Computed values

compound	symmetry	system	theory	remark	result	expt.
Hf$_2$CuGa$_3$	Cm	(111) face	r2SCAN+rVV10	-	surface energy 1.8 J/m²	-
ordered Mg$_{0.75}$Cd$_{0.25}$S	Pmn2$_1$	-	HSE06	-	calculated least direct gap 3.88 eV	-
NbCo$_2$B	P2$_1$/c	-	r2SCAN, from the optical spectrum	-	plasma energy of the free electrons 1.27 eV	-
Si$_2$Te$_3$ (silicon telluride)	P-31m	-	r2SCAN+rVV10	-	volume 28 Å³ per atom	-
chalcopyrite CuGaTe2	I-42d	-	r2SCAN	-	density 5.90 g/cm³; energy above competing phases -36 meV/atom; cohesive energy 3.16 eV/atom	density = 5.95 g/cm³ (chalcopyrite, 298 K), cohesive energy = 3.239 eV per atom (heat of atomization)
Ba4InBi4	P42/nmc	(210) surface	r2SCAN	-	surface energy 0.4 J/m²	-
SrAl(BO3)F2	P-62c	temperature: 300, mass of: Sr, mass: 137.3	Boltzmann equation in r2SCAN, with Sr's mass set to 137.3	-	mean lattice thermal conductivity at 300 K by the Boltzmann equation in r2SCAN, with one element's mass changed 1.75 W/(m K); lattice thermal conductivity in its best direction at 300 K by the Boltzmann equation in r2SCAN, with one element's mass changed 1.90 W/(m K); lattice thermal conductivity in its worst direction at 300 K by the Boltzmann equation in r2SCAN, with one element's mass changed 1.43 W/(m K); ratio of the best direction's lattice thermal conductivity to the worst's at 300 K by the Boltzmann equation in r2SCAN, with one element's mass changed 1.33; mean lattice thermal conductivity with one isotope of each element at 300 K by the Boltzmann equation in r2SCAN, with one element's mass changed 1.79 W/(m K); mean width of the phonons, as a share of their frequency, at 300 K by the Boltzmann equation in r2SCAN, with one element's mass changed 4.73 %	-
RbInW$_2$O$_8$	P-3m1	(0001) face	r2SCAN	may be polar	surface energy 0.8 J/m²	-
Mg3Ti2O7	Cmc21	-	r2SCAN	-	lattice thermal conductivity along a at 300 K by the Boltzmann equation in r2SCAN 3.60 W/(m K); lattice thermal conductivity along b at 300 K by the Boltzmann equation in r2SCAN 4.04 W/(m K); lattice thermal conductivity along c at 300 K by the Boltzmann equation in r2SCAN 3.73 W/(m K); free path beyond which half of the heat is carried at 300 K by the Boltzmann equation in r2SCAN 20.5 nm; mean lattice thermal conductivity with one isotope of each element at 300 K by the Boltzmann equation in r2SCAN 3.80 W/(m K); share of the heat-carrying phonons' scattering that is by four-phonon collisions at 300 K by the Boltzmann equation in r2SCAN 12.9 %	-
Na$_2$CdSnS$_4$	I-4	-	r2SCAN+rVV10	-	energy of formation -0.9 eV per atom	-
Li$_2$BaMg(PO$_4$)$_2$	P-3	(01-11) face	r2SCAN	-	surface energy 0.8 J/m²	-
Cd$_2$SnSiAs$_4$	I-4	(211) face	r2SCAN+rVV10	-	surface energy 0.8 J/m²	-